Ag2In3 [P-3m1], (0001) surface, 17.5 Å film | r2SCAN meta-GGA (remark: doubtful) | density of states within about 0.2 eV of the Fermi energy 0.307 states/eV per atom
AlBSb2 [R3m], (11-20) surface, 6.0 Å film | DFT (PBEsol) | density of states within about 0.2 eV of the Fermi energy 0.287 states/eV per atom
BiCrS2Br2 [Pmm2, #25], atomically thin sheet, 1-layer slab | rev-vdW-DF2 (remark: doubtful: differences from other cells or methods may come from unequal k-meshes, smearings or other settings) | density of states within about 0.2 eV of the Fermi energy 0.224 states/eV per atom
(11-20)-oriented HfZrVN3 surface [P3m1, #156], film 9.5 angstroms in thickness | DFT (PBE) (remark: doubtful) | density of states within about 0.2 eV of the Fermi energy 0.466 states/eV per atom
(110)-oriented palladium surface, film 16.4 angstroms in thickness | DFT (PBEsol) | density of states within about 0.2 eV of the Fermi energy 2.196 states/eV per atom
(11-20)-oriented TiNiSi4 surface [R-3m, #166], film 7.3 angstroms in thickness | DFT (PBEsol) | density of states within about 0.2 eV of the Fermi energy 0.472 states/eV per atom
(11-20)-oriented In2PSb surface [R-3m, #166], film 5.9 angstroms in thickness | RPBE+D3 (remark: doubtful) | density of states within about 0.2 eV of the Fermi energy 0.656 states/eV per atom
tetrataenite (NiFe), (110) facet, film 7.1 angstroms in thickness | DFT (PBE) | density of states within about 0.2 eV of the Fermi energy 1.095 states/eV per atom | spin polarization near the Fermi level -68.56 % | largest atomic spin magnetic moment 2.926 μB